At the DFT (r2SCAN) level, S on C's site at the C core of the Lomer edge dislocation in SiC [F-43m] (Burgers vector 1/2⟨110⟩, line along ⟨110⟩, glide plane (001), core structure: 5/7 ring, one defect per 12.3 Å of line) (remark: this method missed its lab check in Si; the crystal between the cell's cores is strongly sheared) shows a binding energy to the dislocation (positive if they attract, charge +2) of 1.03 eV. At the HSE06 on r2SCAN geometries level, Te_As at the Ga-core Lomer edge dislocation in AsGa [F-43m] (Burgers vector 1/2⟨110⟩, line along ⟨110⟩, glide plane (001), core structure: 5/7 ring, one defect per 16.0 Å of line) (remark: the same calculation in r2SCAN missed its lab check in Si; includes the potential of a charged line, which depends on the cell; the crystal between the cell's cores is strongly sheared) shows a binding energy to the dislocation (positive if they attract, Fermi level 0.28 eV above the valence band) of 0.79 eV and a binding energy to the dislocation (positive if they attract, Fermi level 0.69 eV above the valence band) of 0.79 eV. At the DFT (r2SCAN) level, Be interstitial at the a+c mixed threading dislocation core in AlN [P63mc] (Burgers vector b = 1/3⟨11-23⟩, ξ ∥ [0001], glide plane (1-100), most stable core structure found, defect spacing of 10.0 Å along the dislocation line) (remark: this method missed its lab check in Si; the core shifts or is rebuilt, so it depends on the defects' spacing; may not be converged with the cell's size) shows a binding energy to the dislocation (positive if they attract, Fermi level 0.9 eV above the valence band) of 3.54 eV and a binding energy to the dislocation (positive if they attract, Fermi level 3.58 eV above the valence band) of 6.61 eV. At the r2SCAN on PBEsol geometries level, Ir on Ta's site at the 1/2⟨111⟩ edge dislocation in Ta [Im-3m] (Burgers vector 1/2⟨111⟩, line along ⟨112⟩, glide plane (110), one defect per 8.0 Å of line) (remark: this method missed its lab check) shows a binding energy to the dislocation (positive if they attract) of 0.21 eV. According to r2SCAN on PBEsol geometries, Nb interstitial at the 1/2⟨111⟩ edge dislocation in Nb [Im-3m] (b = 1/2⟨111⟩, ξ ∥ ⟨112⟩, (110) glide plane, defect repeated periodically every 8.0 Å along the line) (remark: this method missed its lab check in other metals; may not be converged with the cell's size) has a binding energy to the dislocation (positive if they attract) of 3.13 eV. At the dielectric-dependent r2SCAN hybrid on r2SCAN geometries level, substitutional As on the Ga site at the Ga-core 30° Shockley partial in GaP [F-43m] (Burgers vector 1/6⟨112⟩, line along ⟨110⟩, glide plane (111), core structure: glide set, with its core atoms paired along the line, one defect per 15.4 Å of line) (remark: the same calculation in r2SCAN missed its lab check in Si; includes the potential of a charged line, which depends on the cell) shows a binding energy to the dislocation (positive if they attract, Fermi level at mid-gap, charge +2 at the core and +1 in the bulk) of 1.56 eV. According to DFT (r2SCAN), Ge on Ga's site at the threading edge (a-type) dislocation in GaN [P63mc] (Burgers vector 1/3⟨11-20⟩, line along [0001], glide plane (1-100), core structure: 8 ring, one defect per 10.4 Å of line) (remark: this method missed its lab check in Si; the clean core has a lower form, which was corrected for) has a binding energy to the dislocation (positive if they attract, Fermi level 0.5 eV above the valence band) of 0.51 eV and a binding energy to the dislocation (positive if they attract, Fermi level 2.03 eV above the valence band) of 1.69 eV. According to HSE06 on r2SCAN geometries, substitutional O on the As site at the As-core 90° Shockley partial in AsB [F-43m] (Burgers vector 1/6⟨112⟩, line along ⟨110⟩, glide plane (111), core structure: glide set, with the double-period reconstruction, one defect per 13.5 Å of line) (remark: the same calculation in r2SCAN missed its lab check in Si; includes the potential of a charged line, which depends on the cell; an electronic state is unsure) has a binding energy to the dislocation (positive if they attract, Fermi level 0.13 eV above the valence band) of 2.59 eV and a binding energy to the dislocation (positive if they attract, Fermi level 0.89 eV above the valence band) of 3.67 eV. At the DFT (r2SCAN) level, positive (interstitial-type) Frank partial with an Pd interstitial in Si [Fd-3m] (Burgers vector 1/3⟨111⟩, line along ⟨110⟩, fault plane (111), core structure: 5/7 ring, with every atom fourfold, one defect per 15.4 Å of line) (remark: this method missed its lab check) shows a binding energy to the dislocation (positive if they attract, Fermi level 0.16 eV above the valence band) of 1.04 eV and a binding energy to the dislocation (positive if they attract, Fermi level 0.42 eV above the valence band) of 1.04 eV. At the HSE06 on r2SCAN geometries level, F interstitial at the Lomer dislocation in Ge [Fd-3m] (Burgers vector 1/2⟨110⟩, line along ⟨110⟩, glide plane (001), core structure: 5/7 ring, one defect per 16.1 Å of line) (remark: the same calculation in r2SCAN missed its lab check in Si; an electronic state is unsure; the crystal between the cell's cores is strongly sheared) shows a binding energy to the dislocation (positive if they attract, charge +1) of 1.15 eV and a binding energy to the dislocation (positive if they attract, charge -1) of 0.92 eV. According to DFT (r2SCAN), N on C's site at the Lomer edge dislocation in C [Fd-3m] (Burgers vector 1/2⟨110⟩, line along ⟨110⟩, glide plane (001), core structure: 5/7 ring, one defect per 10.1 Å of line) (remark: this method missed its lab check in Si; may be much too strong, as the cell's other dislocations add to the shear; the crystal between the cell's cores is strongly sheared) has a binding energy to the dislocation (positive if they attract, Fermi level at mid-gap, charge 0 at the core and +1 in the bulk) of 1.96 eV, a binding energy to the dislocation (positive if they attract, charge +1) of 0.89 eV, a binding energy to the dislocation (positive if they attract, charge 0) of 2.57 eV and a binding energy to the dislocation (positive if they attract, charge -1) of 3.66 eV.